Computed values

| Compound | System | Theory | Re-F distance (bond that the reaction breaks) [Å] | Re-F Mayer bond order (bond that the reaction breaks) | Al-C distance (bond that the reaction breaks) [Å] | Al-C Mayer bond order (bond that the reaction breaks) | Re-C distance (bond that the reaction forms) [Å] | Re-C Mayer bond order (bond that the reaction forms) |
|---|---|---|---|---|---|---|---|---|
| post-reaction complex of the ligand exchange ReF6 + Al(C2H5)3 → Re(C2H5)F5 + Al(C2H5)2F in the gas phase | doublet spin state | ωB97X-D3(BJ) | 2.12 | 0.39 | 4.23 | 0.00 | 2.14 | 0.98 |